Calculated properties

Nb2Co2In (space group P4/mbm), (100) surface, 3.5 Å film by DFT-PBEsol → net spin moment 0.30 μB per atom
Ti2CrCN2 (space group Immm), (010) surface, 8.3 Å film by DFT-HSE06 → net spin moment 0.50 μB per atom
Hf5Mn4Ru(110) surface (space group P4/mmm), 4.4 Å film by DFT-PBEsol (remark: doubtful) → net spin moment 0.77 μB per atom
MnCo2Pb (space group Fm-3m) by DFT-r2SCAN → net spin moment 1.39 μB per atom